DFT results

an O vacancy near the interface of amorphous La2O3 on amorphous SiO2, 4.9 Å into the amorphous La2O3 from interface 1, at a site bonded to 4 La | HISS (remark: one site in one model; shallow levels aren't counted; includes a wider rearrangement of the stack; the carrier is trapped on other atoms nearby; a lower structure may be missing) | preferred charge state for a Fermi level at the valence band top of amorphous La2O3: 2 e | equilibrium defect charge in the n-type limit, E_F = E_C of amorphous La2O3: -2 e